First-principles data

[DFT (r2SCAN)] Y2RuZn (space group P4/mmm): imaginary part of the interband dielectric function at 0.5 eV = 4.8, imaginary part of the interband dielectric function at 0.75 eV = 8.6, imaginary part of the interband dielectric function at 1 eV = 29, imaginary part of the interband dielectric function at 1.25 eV = 22, imaginary part of the interband dielectric function at 1.5 eV = 19, imaginary part of the interband dielectric function at 2 eV = 18
[r2SCAN+rVV10] Rb2CuCl3F (space group #38): cell volume per atom = 27.4 Å³/atom
[DFT (r2SCAN)] CuZn(SO4)2 (space group #12): hole effective mass along b = 1.7 mₑ, hole effective mass m_h* at 23° from [001] = 2.9 mₑ, hole mass m_h at 16 degrees from [101] = 4.4 mₑ
[DFT (r2SCAN)] Rh2GeP (space group P21/c): rhodium 4d density of states at the Fermi energy per eV per rhodium atom = 0.16, germanium 4s density of states at the Fermi energy per eV per germanium atom = 0.021, germanium 4p density of states at the Fermi energy per eV per germanium atom = 0.090, phosphorus 3p density of states at the Fermi energy per eV per phosphorus atom = 0.12
[DFT (r2SCAN)] ZrIrAl5 (space group #123): CIE 1976 lightness = 75, colour parameter a* = 2, b* value = 1, chroma C* = 3
[r2SCAN+U] KNiIrF6 (space group #74): electric field gradient (EFG) V_zz at potassium nuclei = 0.44 ×10²¹ V/m², asymmetry parameter of the electric field gradient at K = 0.78, K quadrupolar coupling magnitude = 0.643 MHz, frequency of the uppermost K NQR line = 0.353 MHz, electric field gradient (EFG) V_zz at nickel nuclei = -4.06 ×10²¹ V/m², asymmetry parameter of the electric field gradient at Ni = 0.06
[hybrid DFT (HSE06)] Fr2MnBr6 (space group Fm-3m): theoretical lowest direct bandgap = 1.33 eV, theoretical fundamental gap including spin–orbit effects = 1.23 eV
[DFT (r2SCAN)] V4Mn3Fe (space group #47): C44 = 85.2 GPa, C55 = 88.1 GPa, C66 = 88.3 GPa
[hybrid DFT (HSE06)] Na2NiF5 (space group #15): magnitude of the largest Ni magnetic moment within atomic spheres = 0.86 Bohr magnetons
[DFT (r2SCAN)] Y2Cu4Zn5 (space group #71): average Y Bader charge = 1.63 e, average Cu Bader charge = -0.54 e, average Zn Bader charge = -0.22 e
[r2SCAN + spin-orbit coupling] MnSnMoO6 (space group #102): orbital magnetic moment of manganese with spins along c = -0.018 Bohr magnetons, orbital magnetic moment of molybdenum with spins along c = -0.035 Bohr magnetons, μ_orb of Mn (spins ∥ a) = -0.010 Bohr magnetons, μ_orb of Mo (spins ∥ a) = -0.032 Bohr magnetons
[DFT (r2SCAN)] L21 TiMnCo2: real part ε_1 of the complex permittivity for 633 nm light = 16, imaginary dielectric function ε_2(633 nm) = 28
[DFT (r2SCAN)] BaMg2Ga3 (space group #63): real part ε_1 of the complex permittivity for 633 nm light = -0.18, imaginary dielectric function ε_2(633 nm) = 27
[hybrid DFT (HSE06)] V3SBr4Cl3 (space group #8): theoretical lowest direct bandgap = 2.38 eV
[r2SCAN+rVV10] LiTl2CuCl4 (space group #70): normalized first moment of the occupied Cl 3p projected density of states about the VBM = -3.45 eV
[DFT (r2SCAN)] BiTaW2O10 (space group #38): Ta quadrupolar coupling magnitude = 2263 MHz, frequency of the uppermost Ta NQR line = 468 MHz, electric field gradient (EFG) V_zz at tungsten nuclei = 41.6 ×10²¹ V/m², asymmetry parameter of the electric field gradient at W = 0.40
[DFT (r2SCAN)] ScMg3In4 (space group #139): plasma frequency ω_p = 5.55 eV, rms Fermi velocity ⟨v_F²⟩^(1/2) = 8.24 ×10⁵ m/s, ρ·λ = 14.0 ×10⁻¹⁶ Ω m², minimum plasma frequency = 5.04 eV, Drude plasma energy (maximum over directions) = 5.79 eV, product of bulk resistivity and mean free path (ρ_0λ) along the optimal axis = 13.2 ×10⁻¹⁶ Ω m²
[DFT (r2SCAN)] Nb2VRh5 (space group #55): cell volume per atom = 14.6 Å³/atom
[r2SCAN+rVV10] As8Te3 (space group R-3m): formation energy = 0.04 eV atom⁻¹
[r2SCAN+U] CsZn2PuBr8 (space group #148): formation energy = -1.52 eV atom⁻¹
[DFT (r2SCAN)] LaPtTl (space group #189): plasma frequency ω_p = 3.12 eV, rms Fermi velocity ⟨v_F²⟩^(1/2) = 3.61 ×10⁵ m/s, ρ·λ = 20.6 ×10⁻¹⁶ Ω m², minimum plasma frequency = 2.80 eV, Drude plasma energy (maximum over directions) = 3.68 eV, product of bulk resistivity and mean free path (ρ_0λ) along the optimal axis = 14.7 ×10⁻¹⁶ Ω m²
[DFT (r2SCAN)] ScCu2Zn9 (space group #141): ρλ figure of merit along the worst transport axis = 24.3 ×10⁻¹⁶ Ω m²
[r2SCAN+rVV10] Rb6AuH3Cl2 (space group #12): average QTAIM atomic volume of Rb = 30.6 Å3, average QTAIM atomic volume of Au = 47.9 Å3, average QTAIM atomic volume of H = 22.9 Å3, average QTAIM atomic volume of Cl = 39.0 Å3
[r2SCAN+U+rVV10] FePtCl6 (space group #15): cell volume per atom = 23.1 Å³/atom